First-principles data

At the r²SCAN+rVV10 level, Ru(0001) slab, initially bare, with H surface coverage of 11.9 atoms per square nanometre (0.76 nm² cell) (remark: from a provisional projection) shows an initial mean ICOHP of intact Ru–Ru backbonds, surface Ru later bonded to 2 added H of -1.57 eV and a mean ICOHP per intact Ru–Ru back bond in the modified surface, surface Ru carrying 2 added H of -1.45 eV.
According to r²SCAN+rVV10, bare RuAl(110) following fluorine adsorption, 12.0 × 10¹⁴ cm⁻² F added (1.00 nm² cell) (remark: a rebuilt layer, which a real surface needn't reach; from a provisional projection; r2SCAN+rVV10's magnetism here may be an artefact) has an average Al-Ru back-bond ICOHP before surface modification (bonds that stay intact, surface Al that receives 1 added F) of -1.80 eV and a mean ICOHP per intact Al–Ru back bond in the modified surface, surface Al carrying 1 added F of -1.85 eV.